Simulation summary

When m-phase ZrO2 (P21/c) with a tin content of 37.5% of all cations (unstressed, disorder represented by a single Zr20Sn12O64 quasirandom cell) is calculated with DFT (r2SCAN) (remark: the monoclinic phase is strongly distorted), the mean static permittivity (at fixed strain) is 21.4, the lowest principal static permittivity (at fixed strain) is 15.2, the middle principal static permittivity (at fixed strain) is 21.3 and the highest principal static permittivity (at fixed strain) is 27.8.

When CH3CH2CH3* → CH3CH2CH2* + H* on the Sc/Si-terminated ScSi(010) surface (lattice constants c < a < b) is calculated with optB88-vdW//rev-vdW-DF2 (remark: the same calculation in rev-vdW-DF2 missed its lab check; the program warned about an electronic state), the activation barrier from the adsorbed reactant is 1.21 eV and the energy of the transition state relative to the gas-phase reactant is 0.64 eV.

When the B + Cd system (two neutral atoms in free space) (lowest-lying state found, measured from the free-atom dissociation limit) is calculated with scalar-relativistic r2SCAN (remark: not checked against measurements), the interaction energy (0.125 Å apart) is 10927.7 eV, the interaction energy (0.15 Å apart) is 7948.2 eV, the interaction energy (0.2 Å apart) is 4703.9 eV, the interaction energy (0.25 Å apart) is 2976.2 eV, the interaction energy (0.3 Å apart) is 1955.9 eV and the interaction energy (0.35 Å apart) is 1335.7 eV.

We ran PBE0-D3(BJ)//ωB97X-D3(BJ) on the gas-phase dissociative ionization e⁻ + Hhfac → CF3C(OH)CC(O)CF3⁺ (rearranged) + H + 2 e⁻ (parent molecule: hexafluoroacetylacetone (enol)) and found that its thermochemical threshold energy at 0 K is 14.37 eV.

When an O atom (neighbours Ga at 1.83 Å (which has 3 O), Ga at 1.90 Å (4 O), In at 2.48 Å (6 O); 3.06 Å from the defect) at an O vacancy holding one H (charge 0; as H on metal; the missing O was bonded to 1 In and 2 Ga; nearest metals Ga at 1.8 Å, Ga at 1.9 Å, In at 2.2 Å, Ga at 3.5 Å and Ga at 3.8 Å) in amorphous In-Ga-Zn oxide (In:Ga:Zn = 2:3:1) is calculated with DFT (r2SCAN) (remark: not checked against measurements; a learned potential made the glass; this form is never the stable one in HSE06), the isotropic ¹⁷O hyperfine coupling is -35.7 MHz, the principal ¹⁷O hyperfine value (smallest in size) is -20.0 MHz, the principal ¹⁷O hyperfine value (middle in size) is -20.7 MHz and the principal ¹⁷O hyperfine value (largest in size) is -66.3 MHz.

We ran DFT (r2SCAN) on an O atom (bonded to 4 In; 2.85 Å from the defect) at interstitial H (charge +1; as a hydroxyl; nearest metals Zn at 2.4 Å, Zn at 2.4 Å, In at 2.6 Å, Zn at 2.8 Å and Zn at 2.9 Å) in amorphous InGaZnO_x (In/Ga/Zn molar ratio 3/1/1) (remark: such values missed their lab check; a learned potential made the glass) and found that its quadrupole coupling C_Q of ¹⁷O is 2.54 MHz and its field-gradient asymmetry η is 0.87.

When AlCp(N(CH3)2)2(ad) → Al(N(CH3)2)2(ad) + Cp(ad) on CoAl(110) (Al/Co-terminated) is calculated with r2SCAN+rVV10//rev-vdW-DF2 (remark: this method puts whole depositions too far uphill; the program warned about an electronic state; the slab's lower magnetic state isn't used), the reaction energy (each species adsorbed separately) is 0.24 eV.

When the reaction O-H* + Hf(OiPr)4 → O-Hf(OiPr)3* + iPrOH (Hf(OiPr)4 = tetraisopropoxohafnium) on amorphous MoO3 with 4.1 OH per nm² (a model of molybdenum's native oxide) (1.46 nm² cell, gas at 10 Pa) is calculated with transition-state theory on rev-vdW-DF2//r2SCAN+rVV10 (remark: not checked against measurements; an upper limit; one patch of a glass that a learned potential made; with estimated vibrations), the Arrhenius activation energy of desorption of the gaseous product (250 °C) is 0.67 eV and the log10 of the rate constant of desorption of the gaseous product in s⁻¹ (250 °C) is 9.4.

We ran r2SCAN+rVV10 on tetrakis(dimethylamido)hafnium adsorbed on a full inhibitor layer of 2,2,6,6-tetramethyl-3,5-heptanedione (enol) (bound by Hthd → C11H19O2* + ½ H2; 1.3 per nm²) on bare copper(111) (A = 1.48 nm² per cell) (remark: the inhibitors move aside, over an unknown barrier) and found that its shortest distance from the molecule's H to the surface's Cu is 2.25 Å, its height of the precursor's Hf above the undisturbed layer's top heavy atom is 0.6 Å and its net Bader charge of the adsorbed molecule is -0.01 e.

We ran LAK with a full core hole on r2SCAN geometries on an O atom (neighbours Ga at 1.81 Å (which has 4 O), Ga at 1.92 Å (5 O), In at 2.19 Å (6 O); 1.67 Å from the defect) at an O vacancy (charge +2; the missing O was bonded to 3 Ga; nearest metals Ga at 2.0 Å, Ga at 2.1 Å, Ga at 2.2 Å, Zn at 2.7 Å and Zn at 3.1 Å) in amorphous InGaZnO_x (In/Ga/Zn molar ratio 1/2/1) (convolved with a 1 eV broadening function, energies calibrated on the observed peak of ZnO) (remark: such values missed their lab check; a learned potential made the glass) and found that its onset of the O K-edge absorption (where the cross-section reaches 0.25 Mb) is 532.32 eV, its centroid of the O K-edge absorption (over 528 to 548 eV) is 538.55 eV, its peak energy of the O K-edge absorption (1st of 3 peaks) is 534.0 eV, its peak energy of the O K-edge absorption (2nd of 3 peaks) is 540.4 eV and its peak energy of the O K-edge absorption (3rd of 3 peaks) is 542.9 eV.

When a free-standing rock-salt (Fm-3m) MgO(210) slab with 26 cation layers (bare surfaces) is calculated with one-shot HSE06 on r2SCAN+rVV10 orbitals and geometries (remark: not checked against measurements; the k-mesh can miss a band edge), the electron affinity (from the bulk band edge, mean of both faces) is -0.19 eV.

We ran transition-state theory on rev-vdW-DF2//r2SCAN+rVV10 on the reaction C4H4N* + H* → pyrrole at a full inhibitor layer of pyrrole (bound by pyrrole + OH* → C4H4N* + H2O; 3.3 per nm²) on amorphous HfO2 with 6.7 OH per 100 Å² of surface (A = 1.19 nm² per cell) (remark: r2SCAN+rVV10 missed its lab check on layers' densities and losses; one patch of a glass that a learned potential made; the loss may only thin the layer) and found that its log10 of the net rate per site in s⁻¹, ignoring competing reactions (150 °C) is 7.6, its log10 of the net rate per site in s⁻¹, ignoring competing reactions (250 °C) is 9.0, its log10 of the net rate per site in s⁻¹, ignoring competing reactions (350 °C) is 9.7 and its log10 of the net rate per site in s⁻¹, ignoring competing reactions (450 °C) is 10.2.

When a vacant Al site on the Al/Hf-terminated (001) facet of HfAl (structure type CrB) (bulk-terminated surface) is calculated with RPBE (remark: not checked against measurements; this ideal face wouldn't be stable in equilibrium), the effective formation energy (against the bulk, stoichiometric crystal at 300 °C) is 0.77 eV.

When a Fe substitutional on Si in CoSi [P213, no. 198] is calculated with RPBE + defect scattering theory (remark: not checked against measurements; only the initial slope, as a whole at.% may add far less; the functionals differ widely), the residual resistivity in the dilute limit is 176 μΩ cm per at.%.

We ran ωB97M-V//ωB97X-D3(BJ) on I⁺ fragment ion production via e⁻ + SnF2I → SnF2 + I⁺ + 2e⁻ in the gas phase (remark: not checked against measurements) and found that its thermochemical threshold energy at 0 K is 10.77 eV.

We ran PBE0-D3(BJ)//ωB97X-D3(BJ) on the gas-phase dissociation InH3(NHMe2) → InH3 + HNMe2 (remark: not checked against measurements) and found that its bond dissociation energy at 0 K is 0.88 eV.

When interstitial H near the interface of pseudomorphic Si on Si0.75Ge0.25(001) (1.3 Å into Si, measured from interface 1, 2 Si bonds (q = +1), 1 Si bonds (q = -1)) is calculated with hybrid DFT (HSE06) (remark: one site in one model; this method missed its lab check; includes rebonding), the mass-weighted displacement ΔQ between the charge states (+1/-1) is 5.0 amu^½ Å.

When a Cr substitutional on Si in NiSi [Pnma, no. 62] is calculated with DFT (PBEsol), the local magnetic moment of the Cr defect atom along the cell's is 2.94 μB.

We ran DFT (PBEsol) on the 45° asymmetric boundary joining the (-2 0 1) and (-9 1 2) faces of two theta-CuAl2 grains (remark: not checked against measurements) and found that its grain boundary energy is 0.49 J/m².

We ran CCSD(T)//PBE0-D3(BJ) on the gas-phase reaction Ga(tBu)Cl2 → GaHCl2 + Me2C=CH2 (remark: the same calculation in ωB97M-V missed its lab check) and found that its activation enthalpy at 298 K (one step) is 196.8 kJ/mol.

We ran HSE06 on r2SCAN geometries on an O atom (neighbours Ga at 1.85 Å (which has 4 O), In at 2.04 Å (5 O), In at 2.22 Å (5 O); 2.87 Å from the defect) at an O vacancy (charge +2; the missing O was bonded to 3 In; nearest metals In at 2.3 Å, In at 2.5 Å, In at 3.0 Å, In at 3.2 Å and In at 3.5 Å) in amorphous InGaZnO_x (In/Ga/Zn molar ratio 10/1/1) (remark: such values missed their lab check; a learned potential made the glass) and found that its quadrupole coupling C_Q of ¹⁷O is 5.93 MHz and its field-gradient asymmetry η is 0.42.

When an Al atom inserted into amorphous Ru72B28 (geometry-optimized from the largest cavities, site average) is calculated with RPBE on r2SCAN geometries (remark: not checked against measurements; a learned potential made the glass; other atoms move most in some hops), the solution energy at the easiest hop's saddle (against bulk Al) is 1.57 eV.

We ran r2SCAN+rVV10 on a gain peak (mostly the C-H stretch of CH3 bonded to N) in the infrared difference spectrum (after less before, reacting groups only, field normal to the surface, 20 cm-1 line width) of the step Si-H* + Hf(NEtMe)4 → Si-NEtMe* + HfH(NEtMe)3 on H-terminated Si(100)-(2×1) (one H per dimer atom) (in-plane cell area of 1.2 nm²) (remark: the product may have lower forms) and found that its harmonic wavenumber is 3030 cm-1.

We ran hybrid DFT (HSE06) on H interstitial in amorphous InGaZnO4 (cooling rate 270 K/ps) (N = 168 atoms, sample 8) (remark: a learned potential made the glass; the activation energy is too high, to judge by measurements) and found that its long-range migration barrier from the deepest site (charge +1) is 1.21 eV.